Simulation summary

Mo$_{5}$Ti (100) (P2/m), 5.5 Å thin film | DFT-PBEsol | surface energy 3.47 J/m2
MgHgZn3S5 (R3m), (11-20) surface, 5.8 Å film | PET-OMAD-S (machine-learned potential) | surface energy 0.46 J/m2